First-principles data

DFT (PBEsol) run on yttrium tantalum niobium oxide Y2TaNbO8 [P-1] finished: average distance between Ta and its 6 nearest neighbours = 1.998 Å
DFT (r2SCAN) run on yttrium scandium tantalum oxide YScTa2O8 [P2] finished: average distance between Ta and its 6 nearest neighbours = 2.007 Å